DFT results

compound; space group; case; method; remark; result
perovskite SrTiO3; -; (110) film at +0.5% biaxial strain, space group Cc, pseudocubic axes a ≤ b, single domain at 0 K and fixed strain; DFT-LDA; "the same calculation in r2SCAN+rVV10 missed its lab check; a very soft mode makes the permittivity uncertain normal to the film; functionals disagree over twofold along one direction; functionals disagree on how polar it is; the cell is polar, so this may be a frozen ferroelectric's response; its symmetry isn't settled; omits the quantum motion that keeps real SrTiO3 non-polar"; "mean static permittivity 3100; static permittivity normal to the film 4460; static permittivity along a 3430; static permittivity along b 3510; static permittivity along c 2370"
bare NiAl(110); -; "surface Al atom (bonded to 6 Ni and 4 Al, and to Cl of the adsorbate; 0.1 Å above the adsorbate-free surface's top heavy atom) beside intact adsorbed MoOCl4, coverage 1.08 per nm²"; r²SCAN ΔSCF on r²SCAN+rVV10 geometries; "its lab check passed, but had no case like this; may be in another magnetic state; at best metastable, as a reacted form is lower"; "core-level Al 2p3/2 binding-energy shift (relative to the substrate's own line) 0.39 eV; initial-state part of the Al 2p3/2 shift (relative to the substrate's own line) 0.48 eV; final-state (screening) part of the Al 2p3/2 shift (relative to the substrate's own line) -0.09 eV"
elemental tantalum (Ta); Im-3m; free-standing [100] NW (diameter 1.32 nm), resolved by projection on spheres around the atoms, axial current, 300 K, 25 atoms in the 1D unit cell; r2SCAN meta-GGA; "magnetic here, unlike the bulk, perhaps spuriously; functionals differ widely on its moments"; share of the ballistic conductance (on the undercoordinated atoms) 69.0 %
a rearranged form of hydroxylated hexagonal La2O3(0001), with OH, after replacing 7.5 OH per nm² by Cl; -; 1.20 nm² cell; rev-vdW-DF2//r²SCAN+rVV10; a rebuilt layer, which a real surface needn't reach; shift of the vacuum level from the unmodified surface (against the potential deep in the slab) 2.99 eV